Simulation summary

compound; space group; system; theory; remark; result; expt.
MgPt2In; I4/mmm; -; SevenNet-l3i5 (machine-learned potential); -; B0 147 GPa; -
Ag3SF2; C2/m; -; hybrid DFT (HSE06); -; calculated bandgap 0.00 eV; -
RbNbS2; P-6m2; same cell size and shape as KNbS2; DFT (r2SCAN); -; "average nearest-neighbor distance ⟨dNN⟩ 2.653 angstrom; ⟨dNN⟩ (Rb site, 14-fold coordination) 3.369 angstrom"; -
TaNiCo4; F-43m; -; EAM (force field); -; B0 178 GPa; -
PdAu2Sn4; R-3m; -; hybrid DFT (HSE06); -; "average DOS within approximately ±0.2 eV of the Fermi level 0.365 states/eV per atom; G_VRH 17.46 GPa; E_VRH 48.92 GPa; c11 107.7 GPa; c12 75.24 GPa; c13 63.84 GPa"; -
Ta3Zr3CN2; P3m1; -; DFT-PBEsol; without LO-TO splitting; ω_max(Γ) 611 cm⁻¹; -
Ag2ZnSiS4; Pc; uniaxial [001] strain of -1%; DFT (LDA); -; calculated bandgap 1.86 eV; unstrained Ag2ZnSiS4 (monoclinic, Pc): band gap 3.28 eV (direct)
YCu3Si2; Cmmm; -; DFT-PBEsol; -; mean atomic volume 14.4 Å^3/atom; -
Ba2SrAg; P4/mmm; -; PET-MAD-S 1.6 (machine-learned potential); -; mean atomic volume 46.5 Å^3/atom; -
Mg2AgAu4; I4/mmm; -; r2SCAN+rVV10; -; average DOS within approximately ±0.2 eV of the Fermi level 0.318 states/eV per atom; -
CoPt2Al4; R-3m; (0001)-plane biaxial strain: +2.4%; DFT (r2SCAN); -; "average DOS within approximately ±0.2 eV of the Fermi level 0.165 states/eV per atom; E_strain 17.08 meV per atom; average in-plane stress (σxx + σyy)/2 (tensile > 0) 7.632 GPa"; -
CdZn2SeTe2; Imm2; -; DFT (r2SCAN); -; "length of lattice vector a 4.328 angstrom; lattice parameter b 12.90 angstrom; cell length c 6.140 angstrom; theoretical density 5.594 g/cm^3; average nearest-neighbor distance ⟨dNN⟩ 2.556 angstrom"; -
Nb; Fd-3m; -; rSCAN; -; average DOS within approximately ±0.2 eV of the Fermi level 0.965 states/eV per atom; -
In5N2P2As; R3m; -; DFT-PBEsol; -; min. optical phonon freq. at Γ (imag. as negative) 31.58 cm⁻¹; -
InBiO4; P2/c; -; DFT-PBEsol; without LO-TO splitting; ω_max(Γ) 638 cm⁻¹; -
CaHfV2O8; I-4m2; -; DFT (r2SCAN); -; conduction-band effective mass 1.00 mₑ; -